Calculated properties

| Crystal | Space group | Case | Theory | Result |
|---|---|---|---|---|
| Cu<sub>2</sub>SrZn<sub>2</sub>Zr | P-3m1, no. 164 | on the lattice of SrZrPt2Zn2 | r2SCAN | avg. NN distance r<sub>NN</sub> 2.741 angstrom; mean Cu-site bond distance (CN = 7) 2.683 angstrom |
| hexagonal WSi2 | P6222 | +1% uniaxial strain along [1-100], other dimensions held | r2SCAN | avg. NN distance r<sub>NN</sub> 2.565 angstrom; shortest center-to-vertex distance in the Si coordination polyhedron 2.558 angstrom; longest Si–neighbour distance in the first coordination sphere 2.697 angstrom |
| Ag<sub>2</sub>CdGeSeTe<sub>3</sub> | Cm, no. 8 | +2% uniaxial strain along [100], other dimensions held | r2SCAN | avg. NN distance r<sub>NN</sub> 2.602 angstrom; shortest center-to-vertex distance in the Se coordination polyhedron 2.421 angstrom; longest Se–neighbour distance in the first coordination sphere 2.767 angstrom |
| TiZnBi | I4/mmm | +3.6% shear strain between [110] and [001] | r2SCAN | avg. NN distance r<sub>NN</sub> 2.830 angstrom; shortest center-to-vertex distance in the Ti coordination polyhedron 2.765 angstrom; longest Ti–neighbour distance in the first coordination sphere 3.019 angstrom |
| CdMgSTe | P3m1, no. 156 | +1% uniaxial strain along [0001], other dimensions held | HSE06 | avg. NN distance r<sub>NN</sub> 2.569 angstrom; shortest center-to-vertex distance in the S coordination polyhedron 2.449 angstrom; longest S–neighbour distance in the first coordination sphere 2.630 angstrom |
| Sb3Se2 | R-3m | on the lattice of Sb3Te2 | r2SCAN | avg. NN distance r<sub>NN</sub> 2.899 angstrom; mean Se-site bond distance (CN = 6) 3.340 angstrom |
| strontium trisulfide | Aea2, no. 41 | on the lattice of BaS3 | HSE06 | avg. NN distance r<sub>NN</sub> 2.317 angstrom; mean Sr-site bond distance (CN = 9) 3.314 angstrom |
| Au2Ag2SnSb | I4mm | on the lattice of Au2Cu2SnSb | r2SCAN | avg. NN distance r<sub>NN</sub> 2.620 angstrom; mean Ag-site bond distance (CN = 12) 2.857 angstrom |
| calcium metastannate | R-3, no. 148 | -3% uniaxial strain along [11-20], other dimensions held | HSE06 | avg. NN distance r<sub>NN</sub> 2.074 angstrom; shortest center-to-vertex distance in the Ca coordination polyhedron 2.250 angstrom; longest Ca–neighbour distance in the first coordination sphere 2.456 angstrom |
| ε-diindium trisulfide | - | -3% biaxial strain in the (11-20) plane, other dimensions held | HSE06 | avg. NN distance r<sub>NN</sub> 2.499 angstrom; shortest center-to-vertex distance in the S coordination polyhedron 2.495 angstrom; longest S–neighbour distance in the first coordination sphere 2.684 angstrom |
| Al<sub>3</sub>Ir | P2/c, no. 13 | on the lattice of AgAl3 | r2SCAN | avg. NN distance r<sub>NN</sub> 2.714 angstrom; mean Ir-site bond distance (CN = 12) 2.870 angstrom |
| Ag<sub>4</sub>CuIn<sub>3</sub> | P-6m2, no. 187 | on the lattice of AuAg4In3 | r2SCAN | avg. NN distance r<sub>NN</sub> 2.875 angstrom; mean Cu-site bond distance (CN = 12) 2.874 angstrom |
| Cs<sub>2</sub>SSe<sub>4</sub>Ta<sub>2</sub>Te | P1, no. 1 | on the lattice of Cs2V2TeSSe4 | PBEsol | avg. NN distance r<sub>NN</sub> 2.648 angstrom; mean Ta-site bond distance (CN = 5) 2.522 angstrom |
| ilmenite lithium metaniobate | - | +1.5% shear strain between [1-100] and [11-20] | HSE06 | avg. NN distance r<sub>NN</sub> 1.926 angstrom; shortest center-to-vertex distance in the Nb coordination polyhedron 1.871 angstrom; longest Nb–neighbour distance in the first coordination sphere 2.127 angstrom |
| Mo<sub>2</sub>S<sub>8</sub>TaW | P3m1, no. 156 | +1.5% biaxial strain in the (0001) plane, other dimensions held | r2SCAN+D3(BJ) | avg. NN distance r<sub>NN</sub> 2.430 angstrom; shortest center-to-vertex distance in the S coordination polyhedron 2.421 angstrom; longest S–neighbour distance in the first coordination sphere 2.450 angstrom |
| AsInRu | P-62m, no. 189 | on the lattice of MgRuAs | r2SCAN | avg. NN distance r<sub>NN</sub> 2.562 angstrom; mean In-site bond distance (CN = 11) 2.854 angstrom |